Simulation summary

When Ni₅O₃S₅ (Cm) is calculated with r2SCAN+rVV10 (remark: doubtful: it includes the strain energy of another functional's geometry), the energy relative to the composition-weighted average of Ni₅O₈ and Ni₅S₈ in their C2/m forms is 128.9 meV/atom.